Simulation summary

Formula	Symmetry	Method	Density of states within about 0.2 eV of the Fermi energy [states/eV per atom]
BaCa2Zn2CdSn	R3m	SG4	0.667